DFT results

Q: What does DFT-PBEsol give for CaZrC4 (P-1) (+3.6% biaxial strain in the (001) plane, other dimensions held)?
A: The density of states at the Fermi level is 0.288 states/eV per atom, the elastic strain energy is 25.65 meV atom⁻¹ and the avg. in-plane stress (+ = tension) is 8.415 GPa.

Task: estimate the r2SCAN+rVV10 result for hexagonal SnMoSe4 (P-6m2) (under 6 GPa).
Answer: density of states at the Fermi level 0.283 states/eV per atom

Task: estimate the DFT-PBEsol result for cubic titanium (Im-3m).
Answer: density of states at the Fermi level 2.054 states/eV per atom and average v_F 3.115 10⁵ m/s

Q: What does DFT-r2SCAN give for lonsdaleite-type tin?
A: The density of states at the Fermi level is 0.013 states/eV per atom.